Computed values

| Compound | System | Functional | Remark | Electric quadrupole coupling constant C_Q of the O-17 nucleus [MHz] | Asymmetry parameter of the nuclear quadrupole interaction |
|---|---|---|---|---|---|
| low-density amorphous InGaZnO<sub>4</sub> (4.75 g/cm³) | O atom (bonded to 1 In and 2 Ga; 3.40 Å from the defect) at interstitial H (charge +1; as a hydroxyl; nearest metals Ga at 2.3 Å, Ga at 2.6 Å, In at 2.7 Å, Ga at 2.9 Å and Ga at 3.1 Å) | r2SCAN | such values missed their lab check; a learned potential made the glass; includes a lasting rearrangement of the glass | 6.13 | 0.21 |